r2SCAN+rVV10 predicts that the reaction N-Hf(NEtMe)3* + NH3 + NH3 → N-Hf(NH2)(NEtMe)2* + HNEtMe + NH3 (co-reactant's ligand exchange; following N-H* + Hf(NEtMe)4 → N-Hf(NEtMe)3* + HNEtMe; the grafted Hf is bonded to one NH and one NH2 of the surface) on β-Si3N4(0001) with 6.0 NH2 and 6.0 NH per nm² (1.50 nm² cell) (remark: this method missed its lab check on barriers) has an activation barrier (from the adsorbed state) of 0.97 eV, a transition-state energy (relative to the separated reactants) of 0.04 eV, a reverse barrier (from the adsorbed products) of 0.53 eV and an overall barrier (largest rise from any state to a later one, desorption included) of 1.24 eV.

ωB97M-V/SMD//B3LYP-D4 with no outer waters predicts that the aqueous conversion of [Au(C2O4)(OH)(H2O)] (square planar, singlet, ligand bound by 2 carboxyl O) to [Au(C2HO4)(OH)2(H2O)] (square planar, singlet, ligand bound by 1 carboxyl O, protonated at carboxyl O) (balanced by liquid water; ligand, in any protonation state: oxalate) (remark: not checked against measurements) has a standard Gibbs energy change at 25 °C of 20.2 kJ/mol.

RPBE//rev-vdW-DF2 gives Cu2P7 [C2/m] (remark: not checked against measurements) a harmonic enthalpy of formation at 298 K (from solid Cu and black phosphorus) of -0.137 eV/atom.

RPBE//r2SCAN+rVV10 predicts that the reaction Hf(MeCp)2Me2 → Hf(MeCp)Me2* + MeCp* (Hf(MeCp)2Me2 = dimethylbis(methylcyclopentadienyl)hafnium) on bare W(110) (1.13 nm² cell) (remark: not checked against measurements; other bonds change too) has a reaction energy (from the separated reactants to the adsorbed products) of 0.83 eV.

r2SCAN on r2SCAN+rVV10 geometries gives a Cl atom (bonded to Mo, and to Si of the surface) of intact adsorbed MoO2Cl2 on clean NiSi(010) slab (Miller indices referred to the Pnma cell with b shortest) (coverage = 0.89/nm2) (remark: the thin slab distorts; the surface is metastable, as it has a lower form) a Bader charge of Cl (ground state) of -0.70 e, a Bader charge of Cl (with the core hole, counting its charge) of -0.08 e and an adsorbate's gain of Bader electrons with the core hole (which overstates the charge transfer) of 0.52.

BEEF-vdW on rev-vdW-DF2 geometries predicts that an ordered monolayer of the thiol C6H6S (R-SH → RS* + ½ H2, R = phenyl) on clean ruthenium (0001) surface (remark: this kind of calculation missed its lab check) has a packing density with the lowest energy per molecule (out of 3.17, 3.97 and 4.54) of 3.97 molecules/nm².

transition-state theory on rev-vdW-DF2//r2SCAN+rVV10 gives H2 adsorbed on HfO<sub>2</sub> (amorphous, 6.7 OH/nm²) with the adsorbate from Ru(dmbd)(CO)<sub>3</sub> → Ru(dmbd)(CO)<sub>2</sub>* + CO (1.19 nm² of surface per supercell) (remark: not checked against measurements; one patch of a glass that a learned potential made; the precursor's own reaction is doubtful) a log10 of the rate constant of molecular desorption in s⁻¹ (350 °C) of 13.1 and a log10 of the rate constant of molecular desorption in s⁻¹ (450 °C) of 13.0.

ωB97M-V//ωB97X-D3(BJ) gives the gas-phase dissociation In(EtCp)Me⁺ → InMe + EtCp⁺ (remark: not checked against measurements; a ground state's spin is unsure) a dissociation energy at 0 K of 3.39 eV.

unimolecular rate theory on CCSD(T)//PBE0-D3(BJ) gives gaseous Al(N(CH3)2)2(CH3O) (at 10 Pa with 100 Pa N<sub>2</sub> as the bath gas) (remark: the same calculation in ωB97M-V missed its lab check on main-group rates) a log10 of the total one-step unimolecular decomposition rate in s⁻¹ (100 °C) of -12.5, a log10 of the total one-step unimolecular decomposition rate in s⁻¹ (200 °C) of -7.1, a log10 of the total one-step unimolecular decomposition rate in s⁻¹ (300 °C) of -3.6, a log10 of the total one-step unimolecular decomposition rate in s⁻¹ (400 °C) of -1.1 and a temperature at which the total one-step unimolecular decomposition rate reaches 0.01 s⁻¹ of 360 °C.

PBE0-D3(BJ)//ωB97X-D3(BJ) predicts that gaseous ZnI2 (name: zinc diiodide) (remark: not checked against measurements) has an adiabatic ionization energy of 9.44 eV and an adiabatic electron affinity of 1.38 eV.

r2SCAN predicts that substitutional Ca on the C site (Ca<sub>C</sub>) in 3C-silicon carbide (remark: the spin is unsure) has a unpaired electrons (charge +4) of 0.0, a unpaired electrons (charge +3) of 1, a unpaired electrons (charge +2) of 0.0, a unpaired electrons (charge +1) of 1, a unpaired electrons (charge 0) of 2 and a local moment on the Ca atom (charge +3, in its PAW sphere) of 0.05 μB.

r2SCAN predicts that sulfur segregated at the Cu(111)∥N-terminated wz-AlN(000-1) coincidence interface (lowest-energy site, one solute atom per 0.72 nm², 13:9 surface unit cell match, twist angle 13.9°, AlN strain -2.2% and -2.2%) (remark: an idealized interface, with no sites tried inside the AlN) has a shortest S-Cu distance from the solute of 2.23 Å, a shortest S-N distance from the solute of 3.07 Å, a Bader charge of the S solute of -0.64 e and a Voronoi volume of the S solute of 13.0 Å³.